DFT results

The 60° perfect dislocation in BP [F-43m, #216] (Burgers vector 1/2⟨110⟩, line along ⟨110⟩, glide plane (111), core structure: glide set, with a 5/7 ring and a single period, dipole array with cores 16 Å apart) was studied in HSE06 on r²SCAN geometries (remark: this method missed its lab check; the cell has little or no gap, so it may not be converged; an electronic state is unsure; bands overlap or are partly filled), where its E$_{HOMO}$ − E$_{VBM}$(bulk) over both dislocation cores, with bulk E$_g$ = 1.96 eV equals 0.95 eV and its energy of the lowest empty state with respect to the top of the bulk valence band, taken over both cores, at a bulk energy gap of 1.96 eV equals 0.95 eV.
Within RPBE//r²SCAN+rVV10, the reaction N-H* + SiH2I2 → N-SiHI2* + H2 (first ligand exchange) on (0001)-oriented beta-Si$_3$N$_4$ with surface concentrations of 6.0 NH$_2$/nm2 and 6.0 NH/nm2 (calculated in a cell of 1.50 square nanometers) (remark: r2SCAN+rVV10 missed its lab check on barriers) is found to have an E$_a$ (from the adsorbed state) of 1.43 eV, a transition-state energy relative to the separated reactants of 1.71 eV, an E$_a$,rev (from adsorbed products) of 1.93 eV and an overall barrier for reaction and desorption, taken as the largest uphill energy difference from any earlier to any later state of 1.71 eV.
gaseous InH2(NH2) was studied in PBE0-D3(BJ), where its In-H bond length (central atom to ligand) equals 1.713 Å, its In-N bond length (central atom to ligand) equals 2.009 Å, its IAO net atomic charge on the central indium atom equals 0.73 e and its Bader partial charge on the In centre equals 1.26 e.
Within PBEsol, the Σ11(77-1)/(-5-57)[1-10] asymmetric tilt GB in fcc Ir (remark: the same calculation in r2SCAN missed its lab check) is found to have a grain boundary energy of 1.646 J m⁻².
Within one-shot HSE06 on r²SCAN+rVV10 orbitals and geometries, a (001) slab in vacuum with 8 cation layers cleaved from bulk θ-Al$_2$O$_3$ (space group C2/m) (hkl relative to a 11.8 Å × 2.9 Å × 5.6 Å cell, unpassivated) (remark: not checked against measurements; the k-mesh can miss a band edge) is found to have an electron affinity (EA) based on the bulk conduction band edge, averaged over the top and bottom surfaces of 4.44 eV.
Within HSE06, interstitial Co in zinc-blende SiGe [F-43m] (an ordered alloy, net spin 2 μB at charge +1 and 3 μB at charge 0) (remark: such barriers missed their lab check, and real ones can be far lower) is found to have a classical activation energy for electron capture at charge +1, from the CC diagram of 0.17 eV and a Marcus barrier for electron capture in charge state +1 of 0.12 eV.
Within RPBE//r²SCAN+rVV10, the reaction acetone → C3H5O* + H* (by C-H scission) on bare W(110) surface (cell footprint 1.13 nm²) (remark: r2SCAN+rVV10 missed its lab check on barriers; the adsorbed molecule has a nearly broken bond) is found to have an E$_a$ from the adsorbed state of 0.54 eV.
The band of the antisymmetric Si-H stretch of SiH3 bonded to Ge (2 modes per cell) at the reacting site after the step SiH4(g) → SiH3* + H* (at the two atoms of one dimer (bare Si and bare Ge)) on otherwise H-covered Si(001)-2×1 (2.4 nm² cell) was studied in r²SCAN+rVV10 (remark: the product may have lower forms), where its avg. bond length (stretching bonds) equals 1.485 Å and its longitudinal interatomic force constant (Cartesian IFC) of the bond equals 16.7 eV/Å².
Within rev-vdW-DF2//PBE0-D3(BJ), the gas-phase reaction Al(hfac)I2 → Al(hfac)I + I (hfac: hexafluoroacetylacetonate) (remark: not checked against measurements) is found to have a molar reaction enthalpy at 298 K of 273.3 kJ/mol.
The reaction Si-O + H2O → Si-OH + H-O of one molecule with one Si-O bond in FSG (SiOF) with 7 at.% F (modeled as Si$_{36}$F$_8$O$_{68}$) (one Si–O–Si linkage of 135° picked for low TS energy, reacting bond 1.62 Å, with 1 F and 3 O on the attacked Si and 2 Si on the leaving O) was studied in PBE0-D3(BJ) on r²SCAN+rVV10 geometries (remark: the same calculation in r2SCAN+rVV10 missed its lab check on reaction energies; the glass is a bond-switching model), where its overall reaction energy from the free gas molecule and guest-free glass to the product (negative if downhill) equals -0.21 eV.
Within RPBE, Zr impurity at the Sigma 3 (112) symmetric tilt boundary about [1-10] in bcc Mo (1 solute atom per 0.73 nm²) (remark: only its sign in r2SCAN was checked against measurements) is found to have a free-surface minus interface segregation energy per solute atom (Rice-Wang, negative = embrittling), with the most stable site on either fracture surface of -0.84 eV.
Within LAK ΔSCF on r²SCAN geometries, an In atom (neighbours O at 2.08, 2.11, 2.13 and 2.48 Å; H at 1.85 Å; nearest metal Ga at 3.03 Å; 1.85 Å from the defect) at an O vacancy holding one H (charge -1; as H on metal; the missing O was bonded to 2 In and 1 Ga; nearest metals Ga at 1.6 Å, In at 2.1 Å, In at 2.7 Å, Ga at 3.5 Å and Ga at 3.6 Å) in amorphous InGaZnO4 (cooled at 270 K/ps) (remark: not checked against measurements; a learned potential made the glass; it may ionize in a larger cell; metals trap two of the electrons, and in HSE06 such forms are almost never as stable as charge +1; without the cell's charged background, about 0.2 eV higher per unit of positive charge) is found to have a core-electron binding energy shift ΔCEBE of In 3d from the In mean in the defect-free film of -0.05 eV.
interstitial hydrogen in amorphous indium gallium oxide (In:Ga = 1:1) (-1 charge state, H–In bond length 1.77 Å, shortest H···O distance 2.58 Å) was studied in r2SCAN (remark: a learned potential made the glass; this method's wavenumbers just missed their lab check), where its highest hydrogen mode frequency, harmonic equals 1583 1/cm and its Bader atomic charge of H equals -0.41 e.
Within binary-encounter-Bethe (BEB) theory on Hartree-Fock orbitals with an ωB97M-V threshold, gaseous Mo(CO)(PH3) (name: carbonyl(phosphine)molybdenum) (remark: not checked against measurements; Hartree-Fock's electronic state may differ from DFT's; a ground state's spin is unsure) is found to have a total cross section for ionization by electron impact at 50 eV of 13.9 Å², a total cross section for ionization by electron impact at 70 eV of 14.3 Å², a total cross section for ionization by electron impact at 100 eV of 13.7 Å², a total cross section for ionization by electron impact at 200 eV of 10.8 Å², a total cross section for ionization by electron impact at 500 eV of 6.28 Å² and a total cross section for ionization by electron impact at 1000 eV of 3.80 Å².
Within r2SCAN, scandium incorporated on the titanium sublattice in C54 TiSi$_2$ [Fddd, #70] (remark: not checked against measurements) is found to have a relaxation volume of 6.9 Å³, a dE_f/dε for biaxial strain in the (001) plane, tension positive of -92 meV/% and a dE_f/dε (uniaxial stress ∥ [100], tensile ε > 0) of -42 meV/%.
InP [F-43m] (under a constant hydrostatic tension of 2 GPa, in tension along [100], other stresses relaxed, stress and strain counted from the hydrostatic state) was studied in PBEsol, where its true stress at 15% tensile strain equals 9.91 GPa, its true stress at 17.5% tensile strain equals 11.5 GPa, its true stress at 20% tensile strain equals 13.0 GPa, its true stress at 22.5% tensile strain equals 14.2 GPa, its true stress at 25% tensile strain equals 15.3 GPa and its true stress at 27.5% tensile strain equals 16.0 GPa.
Within r2SCAN, an O atom (of a hydroxyl; neighbours In at 2.18 Å (which has 6 O), In at 2.35 Å (6 O), In at 2.36 Å (6 O); H at 0.974 Å; 0.97 Å from the defect) at interstitial H (charge +1; as a hydroxyl; nearest metals In at 2.7 Å, In at 2.8 Å, In at 2.9 Å, In at 2.9 Å and In at 3.0 Å) in amorphous In-Ga-Zn oxide (In:Ga:Zn = 2:3:1) (remark: not checked against measurements; a learned potential made the glass; without the cell's charged background, about 0.2 eV higher per unit of positive charge; with the core hole its sign may differ) is found to have an initial-state O 1s binding energy relative to the average for oxygen in the defect-free film of 0.96 eV and a defect-induced initial-state shift in the O 1s binding energy of the same atom of 1.70 eV.
the aqueous cleavage of the Si-O bond of Si(OSiH3)(OH)2-OSiH3 (a cluster model of SiO2) by HF with HCl (3 further explicit waters, etchant at 1 mol/L, its parts already together, an alternative to the lowest path found, associative path) was studied in r²SCAN-D4/SMD//B3LYP-D4 (remark: this method missed its lab check), where its effective activation Gibbs energy at 25 °C (maximum rise above the lowest preceding minimum, reactants included) equals 59.4 kJ/mol.
aqueous Si–O bond cleavage in the low-k SiCOH model cluster Si(OSiH$_3$)$_2$(CH$_3$)–OSiH$_3$ by H2O with the assistance of ethylenediamine (with 3 extra explicit water molecules and 1 M etchant, via an associative route) was studied in LC-ωPBE-D3(BJ)/SMD//B3LYP-D4 (remark: this method missed its lab check; the change with temperature is unreliable), where its common logarithm of the transition-state theory (TST) rate per bond per second in 1 molar etchant at 80 °C equals 1.8.
Within scalar-relativistic ωB97M-V, an isolated pair of neutral Ca and Fe atoms (lowest electronic state found, relative to the separate atoms) (remark: not checked against measurements) is found to have a pair interaction energy at an interatomic distance of 1.8 Å of 2.326 eV, a pair interaction energy at an interatomic distance of 2 Å of 1.555 eV and a pair interaction energy at an interatomic distance of 2.2 Å of 0.692 eV.
Ruthenium incorporated on the aluminum sublattice in α-AlF$_3$ [R-3c, #167] was studied in HSE06, where its zero-phonon line (ZPL) for hole capture at q = -1 equals 6.76 eV, its relaxation energy for hole capture in charge state -1 equals 1.24 eV, its mean phonon energy ħω for hole capture at q = -1 equals 84 meV, its lower bound on the Huang–Rhys factor S for hole capture in charge state -1 equals 14.7, its classical hole capture barrier (q = -1) equals 6.14 eV and its luminescence band maximum for radiative capture of a hole by the defect with charge -1 equals 5.52 eV.
Boron on the nitrogen sublattice at the γ$_{us}$ configuration for (110) slip by 1/2[1-10] in TiN (titanium nitride) [Fm-3m, #225] was studied in RPBE on r²SCAN geometries (remark: not checked against measurements), where its ΔE$_{seg}$ (site adjacent to the fault plane, nearest position, negative = segregation favored) equals 0.662 eV and its ΔE$_{seg}$ (most favorable site near the fault, negative = segregation favored) equals -0.065 eV.
Within r2SCAN, Al_Ga with added F near the a-Al$_2$O$_3$/a-InGaZnO$_4$ interface (2.2 Å from interface 1 on the amorphous InGaZnO$_4$ side) (remark: one site in one model; an unsure charge correction; not checked against measurements) is found to have an E$_b$(F) referenced to F interstitial 6.3 Å inside a-InGaZnO$_4$, bound > 0, E$_F$ = midgap of a-InGaZnO$_4$ of 0.30 eV.
An O atom (neighbours Ga at 1.87 Å (which has 4 O), Zn at 1.96 Å (4 O), Zn at 1.99 Å (4 O), Zn at 2.12 Å (4 O); 3.94 Å from the defect) at an O vacancy (charge +2; the missing O was bonded to 2 In and 2 Zn; nearest metals In at 2.0 Å, Zn at 2.4 Å, In at 2.5 Å, Zn at 3.2 Å and Zn at 3.3 Å) in amorphous In-Ga-Zn oxide (In:Ga:Zn = 1:1:2) (1 eV broadening, energy scale calibrated to ZnO's measured peak) was studied in r²SCAN with a full core hole (remark: such values missed their lab check; a learned potential made the glass; includes a lasting rearrangement of the glass), where its rising-edge energy at 0.25 Mb in the O K-edge absorption spectrum equals 532.63 eV, its O K-edge XAS centroid (528–548 eV) equals 538.38 eV, its O K-edge NEXAFS peak position (1st of 3) equals 535.1 eV, its energy of the 2nd of 3 peaks in the O K-edge XANES equals 537.1 eV and its energy of the 3rd of 3 absorption maxima at the oxygen K edge equals 544.1 eV.